DFT results

YMoN3(110) surface (space group C2/c) / r2SCAN (remark: perhaps lowered by a distortion) / surface energy σ: 1.32 J/m2
ScMn6Ge6 (space group P6/mmm) / r2SCAN+DMFT at 600 K with a fixed double counting, paramagnetic, with an assumed rate for phonons / ρ_DMFT(600 K): 160 μΩ cm / paramagnetic DMFT Seebeck coefficient at 600 K: -4 μV K⁻¹
BeSiAsP (space group Cc), (221) surface / r2SCAN+rVV10 / surface energy σ: 1.31 J/m2
Zr2V3Ni (space group P63/mmc) / r2SCAN / K0: 136 GPa